r2SCAN+rVV10 run on I-doped 2H-MoS2 (P63/mmc) with 1% of S sites substituted (3.7×10²⁰ cm⁻³), undoped r2SCAN+rVV10 cell shape and volume, layered bulk with periodically placed neutral dopants (remark: not checked against measurements) finished: mean linear lattice strain if the cell were freed = 0.217 %, lattice strain along c if the cell were freed = 0.458 %, lattice strain perpendicular to c if the cell were freed = 0.096 %, linear lattice strain per dopant density = 5.88 Å³, calculated change in the band gap from the dopants' lattice strain alone = 0.023 eV
DFT-r2SCAN run on InAs (F-43m) with Hg on 3.12% of the In sites (5.6×10²⁰ cm⁻³), periodic array of neutral dopants, at the undoped r2SCAN+rVV10 lattice (remark: not checked against measurements) finished: mean linear lattice strain if the cell were freed = -0.016 %, linear lattice strain per dopant density = -0.29 Å³, calculated change in the band gap from the dopants' lattice strain alone = 0.003 eV
DFT-r2SCAN run on heavily magnesium-doped BP (F-43m, 1.3×10²¹ dopant atoms/cm³ on 3.12% of the boron sites), periodic neutral impurities, r2SCAN lattice of the undoped host (remark: not checked against measurements) finished: mean linear lattice strain if the cell were freed = 0.829 %, linear lattice strain per dopant density = 6.19 Å³, calculated change in the band gap from the dopants' lattice strain alone = 0.034 eV